Simulation summary

DFT-PBEsol predicts that body-centered cubic Ag$_3$PO$_4$ (+1.5% biaxial strain in the (001) plane) has an onset energy of strong light absorption (abs. coeff. 10/μm) of 3.457 eV, a spectral reflectance at 589 nm of 15.45 %, a refractive index at 589 nm of 2.275, an extinction coefficient k at 589 nm of 0.192, a refractive index at 193 nm of 1.804 and an extinction coefficient k at 193 nm of 0.946. Experimentally, unstrained Ag3PO4 (cubic H2_1, P-43n) has a refractive index of 1.975 (at 589 nm).

DFT-r2SCAN predicts that Zr$_3$Sr$_4$O$_{10}$ (I4/mmm, no. 139) has an onset energy of strong light absorption (abs. coeff. 10/μm) of 4.797 eV, a spectral reflectance at 589 nm of 12.05 %, a refractive index at 589 nm of 2.063, an extinction coefficient k at 589 nm of 0.000, a refractive index at 193 nm of 2.445 and an extinction coefficient k at 193 nm of 1.073.

rSCAN predicts that Ba$_2$GeS$_3$ (C2/c, no. 15) has an onset energy of strong light absorption (abs. coeff. 10/μm) of 3.030 eV, a spectral reflectance at 589 nm of 22.14 %, a refractive index at 589 nm of 2.777, an extinction coefficient k at 589 nm of 0.000 and an extinction coefficient k at 193 nm of 1.271.

rev-vdW-DF2 predicts that MoSe$_2$ (P$\bar{6}$m2, no. 187) (at 1.5 GPa) has an onset energy of strong light absorption (abs. coeff. 10/μm) of 1.722 eV, a spectral reflectance at 589 nm of 46.84 %, a refractive index at 589 nm of 4.913, an extinction coefficient k at 589 nm of 1.417, a refractive index at 193 nm of 1.136 and an extinction coefficient k at 193 nm of 1.956. As measured, MoSe2 (2H, P63/mmc) at ambient pressure has a refractive index of 4.93 (at 590 nm, Kramers-Kronig reflectivity).

DFT (LDA) gives FeSr$_2$AsO$_6$ (I4/m, no. 87) (spins ferromagnetic) an onset energy of strong light absorption (abs. coeff. 10/μm) of 1.810 eV, a spectral reflectance at 589 nm of 26.30 %, a refractive index at 589 nm of 2.770, an extinction coefficient k at 589 nm of 0.907, a refractive index at 193 nm of 2.278 and an extinction coefficient k at 193 nm of 0.658.

DFT-HSE06 gives ZrCaO$_3$ (Amm2, no. 38) (on the lattice of PbZrO3) an onset energy of strong light absorption (abs. coeff. 10/μm) of 6.154 eV, a spectral reflectance at 589 nm of 9.876 %, a refractive index at 589 nm of 1.917, an extinction coefficient k at 589 nm of 0.000, a refractive index at 193 nm of 2.657 and an extinction coefficient k at 193 nm of 0.271. Experimentally, unstrained ZrCaO3 (orthorhombic perovskite, Pnma) has a refractive index of 2.05 (at 589 nm, least principal value).

LC-ωPBE gives Y$_3$O$_4$At (P4/mmm, no. 123) an onset energy of strong light absorption (abs. coeff. 10/μm) of 9.462 eV, a spectral reflectance at 589 nm of 7.713 %, a refractive index at 589 nm of 1.769, an extinction coefficient k at 589 nm of 0.000, a refractive index at 193 nm of 1.906 and an extinction coefficient k at 193 nm of 0.000.

evGW@r²SCAN gives BaLi$_2$SiO$_4$ (I$\bar{4}$2m, no. 121) (+2% biaxial strain in the (100) plane, other dimensions held) an onset energy of strong light absorption (abs. coeff. 10/μm) of 8.782 eV, a spectral reflectance at 589 nm of 5.788 %, a refractive index at 589 nm of 1.634, an extinction coefficient k at 589 nm of 0.000, a refractive index at 193 nm of 1.778 and an extinction coefficient k at 193 nm of 0.000.

TASK gives Bi$_4$Ge$_3$O$_{12}$ (I4/mmm, no. 139) (+4.5% uniaxial strain along [110]) an onset energy of strong light absorption (abs. coeff. 10/μm) of 4.954 eV, a spectral reflectance at 589 nm of 15.19 %, a refractive index at 589 nm of 2.277, an extinction coefficient k at 589 nm of 0.000, a refractive index at 193 nm of 2.852 and an extinction coefficient k at 193 nm of 1.413. In experiments on unstrained Bi4Ge3O12 (I-43d), the refractive index is 2.07 (single crystal, at 850 nm).

DSH+SOC gives gamma-TeO2 (P212121) (-2% uniaxial strain along [001]) an onset energy of strong light absorption (abs. coeff. 10/μm) of 5.500 eV, a spectral reflectance at 589 nm of 12.04 %, a refractive index at 589 nm of 2.062, an extinction coefficient k at 589 nm of 0.000, a refractive index at 193 nm of 2.691 and an extinction coefficient k at 193 nm of 0.971. In experiments on unstrained TeO2 (P41212), the refractive index is 2.26 (at 633 nm).

r²SCAN+D3(BJ) predicts that As$_4$Se$_2$S$_3$ (C2/c, no. 15) has an onset energy of strong light absorption (abs. coeff. 10/μm) of 1.763 eV, a spectral reflectance at 589 nm of 35.01 %, a refractive index at 589 nm of 3.663, a refractive index at 193 nm of 1.937 and an extinction coefficient k at 193 nm of 1.772.

DFT-HSE06 gives Cu2BiScSe4 (I-42m, no. 121) an onset energy of strong light absorption (abs. coeff. 10/μm) of 1.938 eV, a spectral reflectance at 589 nm of 32.13 %, a refractive index at 589 nm of 3.347, an extinction coefficient k at 589 nm of 0.911, a refractive index at 193 nm of 1.781 and an extinction coefficient k at 193 nm of 1.682.

DFT-HSE06 predicts that orthorhombic AgCNS (Pnnm) has an onset energy of strong light absorption (abs. coeff. 10/μm) of 5.060 eV, a spectral reflectance at 589 nm of 9.335 %, a refractive index at 589 nm of 1.880, an extinction coefficient k at 589 nm of 0.000, a refractive index at 193 nm of 2.431 and an extinction coefficient k at 193 nm of 1.193.

rev-vdW-DF2 predicts that SeO$_2$ (Pmc2$_1$, no. 26) (+1% biaxial strain in the (010) plane) (remark: doubtful: it relaxed to a cell whose proportions differ from the given one's by over 8%) has an onset energy of strong light absorption (abs. coeff. 10/μm) of 3.771 eV, a spectral reflectance at 589 nm of 16.50 %, a refractive index at 589 nm of 2.368, an extinction coefficient k at 589 nm of 0.000, a refractive index at 193 nm of 1.758 and an extinction coefficient k at 193 nm of 1.559. In experiments on unstrained SeO2 (P42/mbc), the refractive index is 1.76 (at 589 nm).

GW (G₀W₀@HSE06) predicts that Bi$_6$O$_8$S (R$\bar{3}$, no. 148) has an onset energy of strong light absorption (abs. coeff. 10/μm) of 3.754 eV, a spectral reflectance at 589 nm of 19.02 %, a refractive index at 589 nm of 2.547, an extinction coefficient k at 589 nm of 0.000, a refractive index at 193 nm of 2.157 and an extinction coefficient k at 193 nm of 1.595.

DFT-r2SCAN gives CrRuP (Pnma) an onset energy of strong light absorption (abs. coeff. 10/μm) of 0.981 eV, a spectral reflectance at 589 nm of 54.74 %, a refractive index at 589 nm of 4.793, an extinction coefficient k at 589 nm of 2.967, a refractive index at 193 nm of 1.933 and an extinction coefficient k at 193 nm of 2.019.

DFT-PBEsol gives Be$_3$Pb$_3$S$_2$Se$_4$ (Cm, no. 8) (-1.5% uniaxial strain along [010]) an onset energy of strong light absorption (abs. coeff. 10/μm) of 1.738 eV, a spectral reflectance at 589 nm of 33.50 %, a refractive index at 589 nm of 3.629, an extinction coefficient k at 589 nm of 0.634, a refractive index at 193 nm of 1.673 and an extinction coefficient k at 193 nm of 2.076.

HSE06+D3 gives C$_2$N$_2$S (Cmce, no. 64) an onset energy of strong light absorption (abs. coeff. 10/μm) of 6.324 eV, a spectral reflectance at 589 nm of 6.132 %, a refractive index at 589 nm of 1.658, an extinction coefficient k at 589 nm of 0.000, a refractive index at 193 nm of 2.280 and an extinction coefficient k at 193 nm of 0.193.

WC gives Li$_3$N (P6/mmm, no. 191) an onset energy of strong light absorption (abs. coeff. 10/μm) of 1.901 eV, a spectral reflectance at 589 nm of 28.10 %, a refractive index at 589 nm of 3.032, an extinction coefficient k at 589 nm of 0.781, a refractive index at 193 nm of 1.288 and an extinction coefficient k at 193 nm of 0.702. In experiments on it, the refractive index is 2.12 (at 589 nm).

SCAN gives PbSiO$_3$ (Pmmn, no. 59) (on the lattice of PbCO3) an onset energy of strong light absorption (abs. coeff. 10/μm) of 4.185 eV, a spectral reflectance at 589 nm of 14.92 %, a refractive index at 589 nm of 2.259, an extinction coefficient k at 589 nm of 0.000, a refractive index at 193 nm of 2.352 and an extinction coefficient k at 193 nm of 1.215. In experiments on unstrained PbSiO3 (monoclinic), the refractive index is 1.961 (at 589 nm, single value).

evGW0@r²SCAN predicts that AuCl$_3$ (P2$_1$/c, no. 14) (+2.25% biaxial strain in the (001) plane, other dimensions held) has an onset energy of strong light absorption (abs. coeff. 10/μm) of 4.056 eV, a spectral reflectance at 589 nm of 11.74 %, a refractive index at 589 nm of 2.042, an extinction coefficient k at 589 nm of 0.000, a refractive index at 193 nm of 2.460 and an extinction coefficient k at 193 nm of 1.475.

DFT-HSE06 predicts that cubic antiperovskite Ca$_3$GeO (Pm$\bar{3}$m, no. 221) (at 4 GPa) has an onset energy of strong light absorption (abs. coeff. 10/μm) of 1.450 eV, a spectral reflectance at 589 nm of 31.55 %, a refractive index at 589 nm of 3.205, an extinction coefficient k at 589 nm of 1.022 and a refractive index at 193 nm of 0.975.

DFT-r2SCAN predicts that CdI$_3$ (C2, no. 5) (+2.4% biaxial strain in the (100) plane) has an onset energy of strong light absorption (abs. coeff. 10/μm) of 2.541 eV, a spectral reflectance at 589 nm of 19.50 %, a refractive index at 589 nm of 2.582, an extinction coefficient k at 589 nm of 0.001, a refractive index at 193 nm of 2.061 and an extinction coefficient k at 193 nm of 0.824.

DFT-HSE06 predicts that ZnPb$_4$SeTe$_4$ (I4/mmm, no. 139) has an onset energy of strong light absorption (abs. coeff. 10/μm) of 1.577 eV, a spectral reflectance at 589 nm of 55.89 %, a refractive index at 589 nm of 5.750, an extinction coefficient k at 589 nm of 2.564, a refractive index at 193 nm of 1.151 and an extinction coefficient k at 193 nm of 1.366.